At the DFT-PBEsol level, the (110) surface of SrWO₄ (Cmc2₁) (thickness t = 3.7 Å) shows an electron affinity of 1.74 eV.
At the HISS level, MnPdCu₄ (F-43m) shows a density of states within about 0.4 eV of the Fermi level of 0.257 states/eV per atom, a spin polarisation near the Fermi level of -5.24 % and a largest spin moment on one atom of 4.628 μB.
At the SCAN level, Ca4MgTeS4 (Immm) (remark: doubtful: it includes the strain energy of another functional's geometry) shows an energy of formation of -2.10 eV/atom.
At the DFT (r2SCAN) level, InAl2Ga3PAs5 (Cm) shows a mean distance from Al to its 4 nearest neighbours of 2.447 Å and a mean distance from Ga to its 4 nearest neighbours of 2.458 Å.
At the hybrid DFT (HSE06) level, the (11-20) surface of Sc₄Cu₂ZnAl (R-3m) (thickness t = 7.0 Å) shows a calculated band gap of 0.00 eV.
At the mBEEF level, Cd substituting for Nb in δ′-NbN (P63/mmc) (1 in 18) (remark: doubtful: it includes the strain energy of another functional's geometry) shows a substitution energy of 4.82 eV.
At the DFT (r2SCAN) level, a neutral missing magnesium atom (4-fold site) in ordered Mg₁.₅Cd₀.₅SnO₄ (C2/m) (28-atom supercell, elemental reference states) shows a defect formation energy of 8.80 eV.
According to hybrid DFT (HSE06), magnesium at the bismuth position (3-fold site) in Bi₄As₃ (R-3m) (1 out of 16) (remark: doubtful) has a density of states within about 0.4 eV of the Fermi level of 0.421 states/eV per atom.
At the DFT (r2SCAN) level, the (010) surface of K5H3F2 (C2/m) (7.7 Å film) shows an electron affinity of 0.47 eV.
According to DFT (r2SCAN), the (010) surface of MgCu₂In₂S₅ (Cm) (thickness t = 3.9 Å) has an electron affinity of 3.93 eV.
At the DFT (r2SCAN) level, Sc₂AgAuSn₂S₈ (Imm2) shows an energy of formation of -1.02 eV/atom.
At the DFT-PBEsol level, Tl₃Cd₂I₇ (Pbam) shows a volume of 36.8 Å³/atom.
At the DFT (r2SCAN) level, La₂Cu₃PtGe₄ (P-4m2) shows a lattice constant a of 4.278 Å and a lattice constant c of 10.09 Å.
At the hybrid DFT (HSE06) level, the (10-10) surface of Pb₅CdS₆ (P-3m1) (thickness t = 7.1 Å) shows an electron affinity of 3.88 eV.
At the DD-RSH-CAM level, yttrium at the scandium position in wolframite-type ScTaO₄ (P2/c) (1 out of 4) shows a calculated widest gap near the Fermi level of 7.146 eV and a calculated gap between filled and empty levels of 7.146 eV.
At the BEEF-vdW level, tellurium at the arsenic position in BaMn₂PAs (I4mm) (1 out of 5) shows a spin polarisation near the Fermi level of -17.51 %, a net spin moment of the cell of 38.26 μB and a largest spin moment on one atom of 3.637 μB.
At the revTPSS level, CrSb3S8 (R-3m) (remark: doubtful: it includes the strain energy of another functional's geometry) shows an energy of formation of -0.31 eV/atom.
According to DFT (r2SCAN), Zn substituting for Al (site 1 of 2) in TiPd4Al3 (R-3m) (1 in 12) has a substitution energy of 0.56 eV.
According to PET-MAD-S 1.6 (machine-learned potential), Zn5SeTe4 (Cm) (remark: without LO-TO splitting) has a top optical phonon of 205 cm-1.
At the TM level, zinc at the copper position in NaCuHf₂Se₅ (P2₁/m) (1 out of 4) (remark: doubtful: it includes the strain energy of another functional's geometry) shows a substitution energy of 0.17 eV.
At the PBEsol+D3(BJ) level, CeTeCl (P4/nmm) shows a largest spin moment on one atom of 0.906 μB.
According to DFT-PBEsol, the (100) surface of NiZrP2 (P4/nmm) (5.4 Å film) has a work function of 4.40 eV.
At the DFT (r2SCAN) level, antimony at the arsenic position in AlAs (P4₂/mnm) (1 out of 16) shows a lattice constant a of 6.931 Å, a lattice constant c of 4.053 Å, a mean distance from the doped site to its 4 nearest neighbours of 2.617 Å and a change in volume per atom of 1.661 %.
According to hybrid DFT (HSE06), HfTaGe (P4/nmm) has a density of states within about 0.2 eV of the Fermi level of 0.295 states/eV per atom.
According to TM, the (001) surface of YScO₃ (Pnma) (thickness t = 8.1 Å) has an ionization energy of 5.86 eV.
At the DFT (r2SCAN) level, Zn substituting for Al in La6Al2NO (Fm-3m) (1 in 8) shows a density of states within about 0.4 eV of the Fermi level of 0.559 states/eV per atom.
According to r²SCAN+rVV10, ordered WSSe₀.₅Te₀.₅ (P3m1) has a lattice constant a of 3.285 Å and a lattice constant c of 26.25 Å.
According to MS2, MoBr₄ (C2/m) has a largest spin moment on one atom of 0.895 μB.
At the DFT-PBEsol level, Rb2Ag2CdHgSe4 (C222) shows a mean electron mass of 0.08 m_e.
At the hybrid DFT (HSE06) level, selenium at the sulfur position (site 2 of 3) in a sheet of ordered WS₁.₅Te₀.₅ (8.33% Se substitution) shows a calculated widest gap near the Fermi level of 2.097 eV and a calculated gap between filled and empty levels of 2.097 eV.
At the DFT (r2SCAN) level, Cl substituting for S (site 3 of 3) in Cd5S3Te2 (Cm) (1 in 9) shows a lattice constant a of 14.51 Å, a lattice constant b of 4.407 Å, a lattice constant c of 10.71 Å, a mean distance from the doped site to its 4 nearest neighbours of 2.827 Å and a change in volume per atom of 2.161 %.
According to DFT (r2SCAN), Mg₃HfTiMnN₆ (C2) (remark: doubtful) has a mean electron mass of 0.48 m_e.